DFT results

- ordered Sn₀.₂Si₀.₈ (Imma), neutral silicon self-interstitial, 50-atom cell: mBEEF (remark: doubtful: the moment doesn't fit the electron count, so bands are partly filled on this k-mesh) computed width of the largest electronic gap close to E_F 0.274 eV, computed ε(lowest unoccupied) − ε(highest occupied) 0.000 eV
- copper germanium sulfide (Imm2), germanium-site silicon, 1 in 5: hybrid DFT (HSE06) density of states within about 0.4 eV of the Fermi energy 0.010 states/eV per atom
- Y₈GeP₃Se₄ (R3̄m), phosphorus-site chlorine, 1 in 6: DFT (r2SCAN) substitution energy E_sub 0.95 eV
- Ag₂Ba₂AsSb (112̄0) (P6̄m2), 9.4 Å film: SG4 (remark: doubtful: it includes the strain energy of another functional's geometry) surface energy γ 0.72 J/m2